Simulation summary

When Nb₃Te₂Se₄ (space group P1) is calculated with vdW-DF3-opt2 (remark: doubtful: it includes the strain energy of another functional's geometry), the energy of mixing from NbSe2 and NbTe2 in the R3m structure is 7.349 meV/atom.